Crystal; Space group; Case; Theory; Remark; ΔEf [eV]
Pd5Si; Cmcm; neutral Pd vacancy (next to 12 Pd), 36-atom cell, Si-rich; r2SCAN+D3(BJ); -; 0.91
AuBiOS; Cmme; neutral bismuth antisite on the sulfur site (BiS), 32-atom cell, from the pure elements; DFT-HSE06; doubtful: it includes the strain energy of another functional's geometry; 2.69
Al4B3P3As4; R3m; neutral phosphorus vacancy (VP) (site 1 of 3), 56-atom cell, from the pure elements; r2SCAN+D4; doubtful: it includes the strain energy of another functional's geometry; 4.11
ordered InP0.375As0.625; R3m; neutral phosphorus antisite on the indium site (PIn) (site 2 of 8), 48-atom cell, from the pure elements; DFT-PBEsol; -; 2.01
Ca2Rh3AlSi4; P-4m2; neutral Si vacancy (site 2 of 3), 30-atom cell, from the pure elements; WC; doubtful: it includes the strain energy of another functional's geometry; 1.87
Ti2PdAl8; P4/mmm; neutral Ti-on-Pd antisite, 44-atom cell, from the pure elements; TM; doubtful: it includes the strain energy of another functional's geometry; 2.60
Mg2RhIn3; Pmma; neutral O interstitial, 24-atom cell, from the pure elements; r2SCAN+D3(BJ)-ATM; doubtful: it includes the strain energy of another functional's geometry; -1.75
Pd9CuBi2; P4/mmm; neutral bismuth vacancy (VBi), 24-atom cell, from the pure elements; r2SCAN+SOC; doubtful: it includes the strain energy of another functional's geometry; 2.41
MgNi; P6_3/mmc; neutral nickel vacancy (VNi), 36-atom cell, Ni-rich; DFT (LDA); doubtful: it includes the strain energy of another functional's geometry; 1.27
Ge7S2Se2Te3; Cm; neutral Ge-on-Te antisite (site 2 of 3), 56-atom cell, from the pure elements; DFT-PBEsol; -; 1.35
TaW5Mo6; Immm; neutral molybdenum antisite on the tungsten site (MoW) (site 2 of 3), 24-atom cell, from the pure elements; r2SCAN+SOC; doubtful: it includes the strain energy of another functional's geometry; 0.02
Ru5Rh; P-6m2; neutral nitrogen interstitial defect (N_i), 54-atom cell, Rh-rich; DFT-r2SCAN; doubtful; 2.10